Calculated properties

| formula | system | method | C-H distance in the transition state (breaking bond) [Å] | magnitude of the transition state's imaginary frequency (rigid slab) [cm-1] | net Bader charge on the adsorbate in the transition state [e] | zero-point correction to the forward barrier [eV] |
|---|---|---|---|---|---|---|
| the reaction Mo(PhEt)2* → Mo(cyclo[C(CHCH3)CHCHCHCHCH])(PhEt)* + H* on Mo(321) | PhEt: ethylbenzene | rev-vdW-DF2 | 1.57 | 915 | -1.84 | -0.16 |